Calculated properties

According to r²SCAN, monoclinic Rh<sub>3</sub>Te<sub>2</sub> [P2<sub>1</sub>/m] has a real part of the dielectric function at 633 nm of -1.5 and an imaginary part of the dielectric function at 633 nm of 26.
At the r²SCAN level, monoclinic Fe<sub>2</sub>VSe<sub>4</sub> [C2/m] shows a Fe 3d projected DOS at the Fermi level (states/eV per Fe atom) of 0.23, a V 3d projected DOS at the Fermi level (states/eV per V atom) of 0.72 and a Se 4p projected DOS at the Fermi level (states/eV per Se atom) of 0.18.
According to r²SCAN, La2Y3Au2 [C2/m] has a minimum yttrium–gold bond distance d<sub>min</sub> of 2.96 Å and a minimum lanthanum–gold bond distance d<sub>min</sub> of 3.22 Å.
At the r²SCAN level, orthorhombic CsYHgF<sub>6</sub> [Imma] shows a Cs 5p PDOS per atom integrated over occupied states of 6.0, a centroid of the occupied Cs 5p PDOS (E<sub>VBM</sub> = 0) of -6.21 eV, an Y 4d PDOS per atom integrated over occupied states of 1.0, a centroid of the occupied Y 4d PDOS (E<sub>VBM</sub> = 0) of -3.21 eV, a Hg 5d PDOS per atom integrated over occupied states of 9.9 and a centroid of the occupied Hg 5d PDOS (E<sub>VBM</sub> = 0) of -3.78 eV.
At the r²SCAN level, orthorhombic Cu<sub>3</sub>Au<sub>8</sub>In<sub>2</sub> [Cmmm] shows an average Bader volume per Cu atom of 11.1 Å^3, an average Bader volume per Au atom of 21.2 Å^3 and an average Bader volume per In atom of 18.9 Å^3.
At the r²SCAN level, cubic La<sub>4</sub>MgCo [F-43m] shows a lightness (L*) of 85, a CIELAB red-green coordinate a* of -1, a b* of 6 and a C* of 7.
At the r²SCAN level, hexagonal Ca<sub>2</sub>Ga [P-62m] shows a calculated energy gap of 0.00 eV.
At the r2SCAN+rVV10 level, Rb2PbNpS4 [P2/m] shows a volume per atom of 28.8 Å^3/atom.
At the HSE06 level, hexagonal FrYPo<sub>2</sub> [P6<sub>3</sub>/mmc] shows a calculated energy gap of 1.72 eV.
According to r²SCAN, orthorhombic Sc<sub>3</sub>Se<sub>2</sub> [Pnma] has a heat of formation of -1.45 eV per atom.
At the r²SCAN level, Ba2PtAu6Bi [C2/m] shows a lightness (L*) of 80, a CIELAB red-green coordinate a* of 0.00, a b* of 6 and a C* of 6.
At the r2SCAN+U level, KLiPuO3 [P21/m] shows a K 3p PDOS per atom integrated over occupied states of 6.0, a centroid of the occupied K 3p PDOS (E<sub>VBM</sub> = 0) of -13.63 eV, a Pu 6d PDOS per atom integrated over occupied states of 1.4, a centroid of the occupied Pu 6d PDOS (E<sub>VBM</sub> = 0) of -3.66 eV, a Pu 5f PDOS per atom integrated over occupied states of 4.8 and a centroid of the occupied Pu 5f PDOS (E<sub>VBM</sub> = 0) of -1.53 eV.